Within r2SCAN+rVV10//rev-vdW-DF2, bond cleavage in MoF₅* forming MoF₄* + F* on Si-terminated tetragonal MoSi₂(112) after preadsorption of 14.5 F atoms nm⁻² (surface cell area 1.24 nm²) (remark: the same calculation in rev-vdW-DF2 missed its lab check on clean surfaces' barriers; the surface itself rearranges; the layer rearranges into a lower form than its reference; an adsorbed state may be short-lived; it may split as it lands; the layer has a lower arrangement that the search missed; counts from the reactant's rearranged layer; the top may be too high, as its layer is in a higher form than the reactant's; may include a further rebuilding of the surface) is found to have an activation barrier from the adsorbed reactant of 0.94 eV.
Within PBEsol ΔSCF on r2SCAN+rVV10 geometries, a W atom (in a molecule with no bond to the surface; bonded to 6 C) of intact adsorbed W(CO)6 on amorphous Al₂O₃ surface at a coverage of 7.2 OH per nm² (surface concentration Γ = 0.90 nm⁻²) (remark: its lab check passed, but had no case like this; one small patch, and a learned potential made the glass; the surface is metastable, as it has a lower form; its calibration, in a metal, may not carry over; a bond of the surface opens; less sure for a transition metal in a compound) is found to have a core-level W 4f7/2 binding energy (from the vacuum level of the adsorbate-free surface, calibrated to one measured line) of 37.07 eV.
Within rev-vdW-DF2, cyclo[CCH(O)CH₂CH₂CCHCHCH₂]* on Rh(100) is found to have a net Bader charge on the adsorbate of -0.77 e, a work function change on adsorption (one adsorbate per 1.16 nm²) of -0.99 eV and a highest harmonic wavenumber of the adsorbate of 3022 cm-1.
The point defect Sc_Ti in lead zirconate titanate 50/50 [No. 160] was studied in r2SCAN (remark: this charge state isn't settled), where its distance from the Sc atom to its nearest neighbour, O (charge +3) equals 2.00 Å, its displacement of the Sc atom from the lattice site (charge +3) equals 0.20 Å, its distance from the Sc atom to its nearest neighbour, O (charge -1) equals 2.05 Å and its displacement of the Sc atom from the lattice site (charge -1) equals 0.04 Å.